HSE06 predicts that V_O near the GeO2/Ge(001) interface (2-coordinated site (all Ge) in amorphous GeO2, 2.5 Å away from interface 2) (remark: one site in one model; one charge is only metastable; not converged with the cell's size; this method missed its lab check; includes rebonding) has a vertical level above valence band of Ge (charge +1 to 0) of 0.89 eV, a relaxation energy after the vertical transition (charge +1 to 0) of 1.56 eV and a mass-weighted displacement ΔQ between the charge states (+1/0) of 23.0 amu^½ Å.